First-principles data

With DFT-HSE06, we obtain for KSc2F7 (space group Cmmm) a magnetic moment per atom of 0.0 μ_B/atom.

With r2SCAN+rVV10, we obtain for CsYSe4 (space group P4/nbm) a magnetic moment per atom of 0.0 μ_B/atom.

With rev-vdW-DF2, we obtain for Pb3InPSe3 (space group R3m) a magnetic moment per atom of 0.0 μ_B/atom.

With optB86b-vdW, we obtain for CsAgBr2 (space group Cmcm) a magnetic moment per atom of 0.0 μ_B/atom.

Calculations on ZnPt(CN)4 (space group I4/mmm) with DFT-r2SCAN yield a magnetic moment per atom of 0.0 μ_B/atom.

With DFT-r2SCAN, we obtain for Mo2CuBe3 (space group Cmcm) a magnetic moment per atom of 0.0 μ_B/atom.

Calculations on LaAgNb4O12 (space group P2) with DFT-PBEsol yield a magnetic moment per atom of 0.0 μ_B/atom.

With r2SCAN+D4, we obtain for LiCH3S (space group P2_1/m) a magnetic moment per atom of 0.0 μ_B/atom.